Computed values

Calculations on Al1 Co1 Y2 (P4/mmm, no. 123) with PET-OMat-S (machine-learned potential) yield a ΔHf of -0.29 eV atom⁻¹.
Calculations on the (100) surface of LaFe2AlO6 (Imm2) (11.1 Å film) with DFT (r2SCAN) yield a nearest-neighbor distance averaged over all atoms of 1.959 Å, a geometric slab thickness excluding atomic radii of 10.34 Å and a shortest nearest-neighbor distance of 1.841 Å.
Calculations on Mg1 Ni3 (0001) (P63/mmc, no. 194) (8.2 Å film) with DFT (r2SCAN) yield a density of states within about 0.2 eV of the Fermi energy of 0.806 states/eV per atom, a spin polarization around the Fermi energy of -63.70 %, a maximum spin magnetic moment on a single atom of 0.606 Bohr magnetons and an atomic orbital magnetic moment (most magnetic element) of 0.040 Bohr magnetons.
Calculations on Ca2 Sn1 Te3 (Immm, no. 71) with DFT (PBEsol) (remark: doubtful) yield a harmonic average of the effective mass of holes over crystal directions of 0.299 m0.
With DFT (PBEsol), we obtain for La1 Na2 S4 Sb1 (P2/m, no. 10) a ΔHf of -1.28 eV atom⁻¹.
Calculations on a (100)-oriented surface of potassium difluoroiodate (KIO2F2) (Pca21, no. 29) (4.1 Å film) with DFT (PBEsol) yield an ionization energy of 6.98 eV.
Calculations on the (100) surface of Ni4Al (Imma) (7.6 Å film) with EAM (force field) yield a surface energy σ of 1.91 J m⁻².
With DFT (r2SCAN), we obtain for the (010) surface of HfZr4CN4 (Imm2) (4.6 Å film) a work function Φ of 2.67 eV.
Calculations on the (11-20) surface of RhTeS2 (R-3m) (7.1 Å film) with r²SCAN+D3(BJ)-ATM+SOC yield a density of states within about 0.2 eV of the Fermi energy of 0.304 states/eV per atom.
Calculations on a neutral vacant Pd site (site 2 of 3) in Ba2 In1 Pd4 Sn3 (P-4m2, no. 115) (30-atom cell) with hybrid DFT (HSE06) yield a density of states within about 0.4 eV of the Fermi energy of 0.498 states/eV per atom.
With DFT (PBEsol), we obtain for F6 Mg1 Mn1 Rb2 (P4/mmm, no. 123) (remark: not the ground state) a K0 of 72 GPa.
With DFT (r2SCAN), we obtain for a neutral native Ag interstitial in Ag8 Pd1 (I4/mmm, no. 139) (27-atom cell) a largest displacement of a host atom of 0.413 Å.
Calculations on Br substituting for O (site 4 of 4) in BaH2I2O7 (C2/c) (1 in 14) with mBEEF yield a maximum spin magnetic moment on a single atom of 0.369 Bohr magnetons.
Calculations on neutral antisite Ga on the S sublattice in Ba1 Cu2 Ga1 S4 (I-42m, no. 121) (32-atom cell, from the pure elements) with DFT (PBEsol) yield a formation energy E_f of 1.71 eV.
With r²SCAN+D3(BJ)-ATM+SOC, we obtain for Al3Ga3As2Sb4 (C222) (remark: doubtful: it includes the strain energy of another functional's geometry) a ΔHf of 0.06 eV atom⁻¹.
Calculations on a neutral Pd interstitial in Y3PdIn5 (P31m) (27-atom cell) with DFT (PBEsol) yield a density of states within about 0.4 eV of the Fermi energy of 0.357 states/eV per atom.
With DFT (r2SCAN), we obtain for the (10-10) surface of PdPtGe (P63mc) (7.1 Å film) a nearest-neighbor distance averaged over all atoms of 2.443 Å, a geometric slab thickness excluding atomic radii of 5.909 Å and a shortest nearest-neighbor distance of 2.356 Å.
Calculations on C1 Mo8 P3 (P422, no. 89) with optB88-vdW (remark: doubtful: it includes the strain energy of another functional's geometry) yield a mixing enthalpy with respect to I4/mcm Mo2P and I4/mcm Mo2C of 36.97 meV/atom.
Calculations on an Au atom occupying a Pd lattice site (site 2 of 4) in Bi1 Cu2 Pd9 (P4/mmm, no. 123) (1 in 18) with SevenNet-0 (machine-learned potential) yield a ΔE_sub of -0.13 eV.
With DFT (PBEsol), we obtain for neutral antisite P on the Ga sublattice (site 1 of 3) in As4 Ga3 In4 P3 (Cm, no. 8) (42-atom cell) (remark: doubtful: it relaxed to a cell whose proportions differ from the given one's by over 8%) a total magnetization of the cell of 0.222 Bohr magnetons and a maximum spin magnetic moment on a single atom of 0.038 Bohr magnetons.
With DFT (r2SCAN), we obtain for As1 Pt2 Sn1 Sr1 (010) (P21/m, no. 11) (4.5 Å film) a surface energy σ of 0.69 J m⁻².
With MS0, we obtain for a neutral vacant Cd site (next to 6 O) in B3 Cd5 F1 O9 (Cm, no. 8) (36-atom cell) a calculated max. energy gap near EF of 2.288 eV and a calculated ε(lowest unoccupied) − ε(highest occupied) of 0.000 eV.
With DFT (LDA), we obtain for a Rh atom occupying a Ge lattice site in cristobalite-like germanium diselenide (I-42d, no. 122) (1 in 10) (remark: doubtful) a total magnetization of the cell of 0.000 Bohr magnetons and a maximum spin magnetic moment on a single atom of 0.000 Bohr magnetons.
With optPBE-vdW, we obtain for a (100)-cut slab of Ca2 Cu1 Fe1 O3 S1 (about 8 Å thick, with Al for the outermost Fe) a calculated energy band gap of 0.00 eV.
With hybrid DFT (HSE06), we obtain for Au2 Ni4 Sn7 (100) (C2/m, no. 12) (13.2 Å film) (remark: doubtful: it includes the strain energy of another functional's geometry) a surface energy σ of 0.87 J m⁻².
With PBEsol+D3, we obtain for B12 P1 Sb1 (R3m, no. 160) a harmonic average of the effective mass of holes over crystal directions of 0.658 m0.
With HISS, we obtain for a Co atom occupying a Pd lattice site in a sheet of palladium tetrafluoride (PdF4) (1 in 4) a calculated max. energy gap near EF of 1.584 eV, a calculated ε(lowest unoccupied) − ε(highest occupied) of 1.584 eV, a total magnetization of the cell of 3 Bohr magnetons and a maximum spin magnetic moment on a single atom of 2.384 Bohr magnetons.
With B1WC, we obtain for a Mn atom occupying a Si lattice site (next to 3 Ge and 1 Sn) in Ge4 Si3 Sn5 (P3m1, no. 156) (1 in 9) (remark: doubtful: the moment doesn't fit the electron count, so bands are partly filled on this k-mesh) a total magnetization of the cell of 4.499 Bohr magnetons and a maximum spin magnetic moment on a single atom of 4.193 Bohr magnetons.
Calculations on a Se atom occupying a S lattice site in As2 S2 Ti7 (Imm2, no. 44) (1 in 6) with MACE-MPA-0 (machine-learned potential) yield a ΔE_sub of 0.85 eV.
With DFT (r2SCAN), we obtain for a neutral vacant Sn site in Hf3 N2 Sn1 (P63/mmc, no. 194) (36-atom cell) a mean outward NN displacement Δr around the defect of -0.006 Å and a largest displacement of a host atom of 0.041 Å.
With DFT (PBEsol), we obtain for B1 Cu1 O2 (110) (I-42d, no. 122) (12.2 Å film) a calculated energy band gap of 1.01 eV.
Calculations on Ba2 O2 Ru1 Se2 (C2/m, no. 12) with r²SCAN+D3(BJ)-ATM (remark: doubtful: it includes the strain energy of another functional's geometry) yield a ΔHf of -1.93 eV atom⁻¹.